Simulation summary

| Compound | Space group | System | Functional | Result |
|---|---|---|---|---|
| OV (q = 0) in cubic (3C) SiC | - | - | VASP (PBE, k-mesh) | ZPL 1.070 eV; Huang-Rhys factor S 1.25; radiative lifetime 66.8 ns |
| LaYTe3 | Pnma | (001) surface | r²SCAN+rVV10 | E_surf 0.75 J m-2 |
| AcPt2Sn | Pmma | (001) surface | r²SCAN+rVV10 | work function φ 3.53 eV |
| Al2RhV3O12 | C2/m | Ge incorporated on the vanadium sublattice (Ge_V) | r²SCAN, against HSE06's band edges | acceptor level above the VBM 1.43 eV; distance of the deepest charge transition level from the closer band edge 1.43 eV |